DFT results

formula; space group; case; theory; remark; result
tetragonal SrTiO3; I4/mcm; Au on Ti's site, charge -2, spin 1/2, about C1 symmetry, nucleus: Ti with 6 O at 1.81 to 2.03 Å, 3.92 Å from the atom with the most spin; HSE06; "not checked against measurements; this charge is never the stable one; some of the distortion may be the host's own"; "⁴⁷Ti QCC -20.1 MHz; η 0.20"
BN (boron nitride); F-43m; Ti-for-B substitution, charge 0, spin 1/2, about D2d symmetry, nucleus: Ti with 4 N at 1.85 Å, part of the defect and with the most spin; PBEsol on HSE06 geometries; not checked against measurements; ⁴⁷Ti QCC 37.6 MHz